{"compound": "4H-SiC", "space_group": "P63mc", "system": "vanadium (V, which isn't a vacancy) on Si's site next to interstitial C, in its lowest form at each charge", "method": "DFT-HSE06", "remark": "not checked against measurements", "acceptor ionization energy (0/−1) [eV]": 2.02, "∂(ε(0/-1) − E_VBM)/∂P [meV/GPa]": 1, "pressure derivative of the (0/-1) level depth below the conduction-band minimum [meV/GPa]": 2}
{"compound": "cubic Y2O3", "space_group": "Ia-3", "system": "Si on Y's site, on the Y site with 6 O neighbours at a mean 2.28 Å, net spin 0 μB at charge +1 and 1 μB at charge 0", "method": "HISS", "remark": "one charge is never the lowest (negative U); this method missed its lab check", "donor level (+1/0) above Ev [eV]": 5.63, "donor ionization energy (+1/0) [eV]": 0.79}
{"compound": "cubic BN", "space_group": "F-43m, No. 216", "system": "magnesium-magnesium pair (Mg_B–Mg_B), lowest-energy structure taken separately for each charge", "method": "DFT-HSE06", "remark": "not checked against measurements", "acceptor ionization energy (0/−1) [eV]": 0.52, "∂(ε(0/-1) − E_VBM)/∂P [meV/GPa]": 2, "pressure derivative of the (0/-1) level depth below the conduction-band minimum [meV/GPa]": 1}
{"compound": "cubic La2O3", "space_group": "Ia-3", "system": "interstitial Pt", "method": "DFT-HSE06", "remark": "a lower state may be missing; spin-orbit coupling matters here, and is left out; less sure for a partly filled d or f shell; r2SCAN misplaces the host's 4f levels; the host's gap may be too narrow; this method missed its lab check", "transition level (+4/+2) above Ev [eV]": 1.46, "transition level (+4/+2) below Ec [eV]": 3.48, "transition level (+2/0) above Ev [eV]": 2.17, "transition level (+2/0) below Ec [eV]": 2.78}